Simulation summary

DFT-r2SCAN run on amorphous In-Ga-Zn-O (In:Ga:Zn = 1:3:6), O atom (bonded to 1 In and 3 Zn; 3.01 Å from the defect) at an O vacancy holding two H (charge +2; as one H on metal and a hydroxyl; the missing O was bonded to 1 Ga and 3 Zn; nearest metals Ga at 1.6 Å, Zn at 2.1 Å, Zn at 2.1 Å, Zn at 2.6 Å and In at 3.4 Å) (remark: not checked against measurements; a learned potential made the glass; without the cell's charged background, about 0.2 eV higher per unit of positive charge; with the core hole its sign may differ) finished: initial-state chemical shift of the O 1s binding energy from its mean in the defect-free film = -0.31 eV, ΔEB(O 1s, initial state) with respect to the same site in the defect-free cell = -0.01 eV
RPBE//rev-vdW-DF2 run on AlH2Cl adsorbed on the (100) facet of NiAl with Al as the terminating layer (remark: the same calculation in rev-vdW-DF2 missed its lab check on binding energies) finished: ΔG_ads (harmonic approximation, 200 °C, 10 Pa) = -0.93 eV, ΔG_ads (harmonic approximation, 300 °C, 10 Pa) = -0.67 eV, ΔG_ads (harmonic approximation, 400 °C, 10 Pa) = -0.42 eV
r²SCAN+rVV10 run on ZrS2-supported ZrSSe layer (Se-Zr-S bottom to top) in the registry halfway between AbC AcB and AbC BaC, atomic planes listed from the bottom, A/B/C for anions, layers strained to share one in-plane unit cell (remark: not checked against measurements) finished: stacking energy with respect to AbC AcB = 13.29 meV per unit cell, spacing of the atomic planes bounding the van der Waals gap = 3.204 angstrom, potential step (top vacuum minus bottom vacuum) = 54.9 mV
DFT-PBEsol run on wurtzite AlN with Zn on 16.7% of the cation sites and Ti on 16.7% of the cation sites, (0001) film at +3% biaxial strain, one quasi-random Al32Zn8Ti8N48 cell, uniform polarization reversal through the layered hexagonal structure (remark: not checked against measurements) finished: energy barrier for polarization reversal = 115.0 meV per formula unit, total energy change on polarization reversal with the dopant configuration frozen = -2.5 meV per formula unit, spontaneous polarisation along c, taken as half the switched charge = 111.1 μC/cm2
LAK on r²SCAN geometries run on InGaZnO4 (amorphous, quench rate = 3 K/ps), 24 Ga atoms, sample 6, generated by quenching, no defect introduced (remark: such values missed their lab check; a learned potential made the glass) finished: average absolute nuclear quadrupole coupling constant C_Q of ⁷¹Ga across all sites = 15.8 MHz, magnitude of the ⁷¹Ga quadrupole coupling constant C_Q averaged over the 18 atoms with 4 O nearest neighbors = 16.4 MHz, magnitude of the ⁷¹Ga quadrupole coupling constant C_Q averaged over the 5 atoms with 5 O nearest neighbors = 14.2 MHz
r²SCAN+rVV10 run on bare Cu(111) surface, gain peak (mostly the antisymmetric C-H stretch of CH3 bonded to Si) in the infrared difference spectrum (after less before, reacting groups only, field normal to the surface, 20 cm-1 line width) of the step SiMe3(NMe2) → SiMe3* + NMe2*, computational cell 0.9 nm² in area (remark: such values missed their lab check in r2SCAN+rVV10; the product may have lower forms) finished: harmonic normal-mode frequency = 3063 1/cm
rev-vdW-DF2 run on splitting of SiFCH3* into CH3* + SiF* on the mixed silicon/titanium-terminated Ti5Si3(0001) surface (remark: not checked against measurements; the program warned about an electronic state) finished: reaction energy relative to isolated adsorbed species, without coadsorbate interactions = -0.24 eV
transition-state theory on rev-vdW-DF2//r²SCAN+rVV10 run on β phase of the clean GaAs(001)-c(4×4) surface, reaction CCl4(g) → CCl3* + Cl* (dissociative adsorption) at the two atoms of one dimer (bare As and bare As), central dimer of the block, 1.28 nm² surface cell (remark: r2SCAN+rVV10 missed its lab check on barriers; its electronic state is in doubt; the path was followed in a higher electronic state; the saddle may be that of another motion) finished: log10 of the reaction rate per free site in s⁻¹ from the gas at 1 Torr and 400 °C = -2.7, log10 of the reaction rate per free site in s⁻¹ from the gas at 1 Torr and 550 °C = -1.5, log10 of the reaction rate per free site in s⁻¹ from the gas at 1 Torr and 700 °C = -0.8, log k (base 10, s⁻¹) referenced to the adsorbed state, T = 400 °C = 5.3, log k (base 10, s⁻¹) referenced to the adsorbed state, T = 550 °C = 6.8, log k (base 10, s⁻¹) referenced to the adsorbed state, T = 700 °C = 7.8